Relaxed structures from a DFT study of the reaction RhCl(CO)2* → Rh(CO)2* + Cl* on Si-terminated MnP-type RhSi(011) (axes b < a < c) precovered with 7.6 I per nm²

They can include metastable forms and reference structures, such as a clean host or a free molecule. Learned potentials proposed many of the starting structures, and made any amorphous part.

A slab (I12Rh48Si48), relaxed in rev-vdW-DF2 with the first 48 atoms held:
108
Lattice="13.2151 0 0 -5.5688 11.9845 0 0 0 27.5" pbc="T T F"
Si 12.645 1.027 6
Si 5.431 1.414 6
Si 7.949 4.023 6
Si 0.735 4.41 6
Si 3.253 7.019 6
Si 9.255 7.406 6
Si -1.443 10.016 6
Si 4.559 10.403 6
Rh 10.353 0.718 6.726
Rh 1.421 2.201 6.726
Rh 5.657 3.714 6.726
Rh 9.94 5.197 6.726
Rh 0.961 6.71 6.726
Rh 5.244 8.194 6.726
Rh -3.735 9.707 6.726
Rh 0.548 11.19 6.726
Rh 3.475 0.243 6.992
Rh 7.711 1.756 6.992
Rh -1.221 3.239 6.992
Rh 3.015 4.752 6.992
Rh 7.298 6.235 6.992
Rh -1.681 7.748 6.992
Rh 2.602 9.231 6.992
Rh 6.838 10.744 6.992
Si 3.701 2.543 7.718
Si 9.702 2.93 7.718
Si -0.995 5.539 7.718
Si 5.006 5.926 7.718
Si 7.524 8.535 7.718
Si 0.31 8.922 7.718
Si 2.828 11.531 7.718
Si -4.386 11.918 7.718
Si 0.161 2.173 8.795
Si 6.162 2.559 8.795
Si 8.68 5.169 8.795
Si 1.466 5.556 8.795
Si 3.984 8.165 8.795
Si -3.23 8.552 8.795
Si -0.712 11.161 8.795
Si 5.289 11.548 8.795
Rh 6.848 0.35 9.521
Rh 11.084 1.863 9.521
Rh 2.152 3.346 9.521
Rh 6.388 4.859 9.521
Rh -2.544 6.343 9.521
Rh 1.692 7.856 9.521
Rh 5.975 9.339 9.521
Rh -3.004 10.852 9.521
Rh 4.233 1.394 9.756
Rh 8.435 2.927 9.756
Rh -0.47 4.418 9.799
Rh 3.768 5.929 9.799
Rh 8.055 7.386 9.757
Rh -0.956 8.919 9.757
Rh 3.354 10.41 9.799
Rh 7.591 11.922 9.8
Si 9.064 0.74 10.541
Si 1.983 1.041 10.54
Si 4.462 3.696 10.524
Si 10.428 4.106 10.524
Si -0.328 6.731 10.54
Si 5.806 7.033 10.541
Si 8.284 9.689 10.523
Si 1.036 10.098 10.523
Si 11.678 0.808 11.559
Si 0.945 3.441 11.559
Si 2.285 6.8 11.559
Si 4.767 9.433 11.559
Si 5.684 0.447 11.667
Si 6.966 3.845 11.666
Si 9.507 6.44 11.666
Si -2.427 9.837 11.666
Rh -1.34 3.152 12.297
Rh 2.986 4.607 12.297
Rh 2.483 9.144 12.297
Rh 6.809 10.6 12.296
Rh 3.361 0.174 12.382
Rh 7.697 1.624 12.385
Rh 7.184 6.167 12.384
Rh -1.697 7.616 12.386
Rh 0.702 1.167 12.55
Rh 5.016 2.666 12.541
Rh 9.259 4.175 12.541
Rh 8.838 8.658 12.54
Rh -0.133 10.164 12.539
Rh 0.325 5.624 12.551
Rh 4.524 7.159 12.55
Rh 4.148 11.615 12.551
Si 9.986 1.925 13.181
Si 2.67 2.376 13.181
Si 0.595 7.918 13.18
Si 6.492 8.369 13.181
Si 5.26 4.954 13.346
Si -1.984 5.359 13.345
Si -4.133 10.946 13.346
Si 1.839 11.351 13.345
I -0.847 1.966 14.735
I 1.702 4.556 14.736
I 2.976 7.959 14.734
I 5.524 10.548 14.734
I 4.26 1.309 14.966
I 8.341 2.915 14.962
I 8.084 7.3 14.965
I -1.049 8.904 14.962
I 5.322 4.918 15.911
I -2.046 5.4 15.91
I -4.07 10.909 15.91
I 1.773 11.392 15.909
